Compound  Case  Theory  Remark  Result
SiMe3(NHSiMe3) adsorbed on α-quartz SiO2(0001) with 9.7 geminal silanols per nm²  coverage 0.70 per nm², intact  r2SCAN+rVV10  -  shortest hydrogen bond (O-H···N, from the surface's H to the acceptor) 1.73 Å; largest change in Si-N bond length on adsorption 0.031 Å; largest change in N-H bond length on adsorption 0.011 Å; largest change in Si-C bond length on adsorption -0.010 Å
SiH2(NHtBu)2 adsorbed on Si(100)-(2×1), with one OH and one H on each dimer, and every OH on the same side of the row  coverage 0.42 per nm², intact  r2SCAN+rVV10  -  shortest hydrogen bond (O-H···N, from the surface's H to the acceptor) 1.77 Å; largest change in Si-N bond length on adsorption 0.028 Å; largest change in C-N bond length on adsorption 0.024 Å
MeSO3H adsorbed on β-Si3N4(0001) with 6.0 F and 6.0 NH per nm²  coverage 0.67 per nm², intact  r2SCAN+rVV10  -  shortest hydrogen bond (O-H···F, from the adsorbate's H to the acceptor) 1.79 Å; largest change in S-O bond length on adsorption -0.022 Å
SiH3(NEt2) adsorbed on hydroxylated α-Al2O3(0001), with 15.3 bridging OH per nm²  coverage 0.73 per nm², intact  r2SCAN+rVV10  -  shortest hydrogen bond (O-H···N, from the surface's H to the acceptor) 1.98 Å; largest change in Si-N bond length on adsorption 0.021 Å; largest change in C-N bond length on adsorption 0.013 Å
iPrOH adsorbed on 4H-SiC(0001), with one OH on each top Si atom  coverage 1.02 per nm², intact  r2SCAN+rVV10  an idealized termination  shortest hydrogen bond (O-H···O, from the surface's H to the acceptor) 1.60 Å; largest change in C-O bond length on adsorption 0.011 Å; largest change in O-H bond length on adsorption 0.011 Å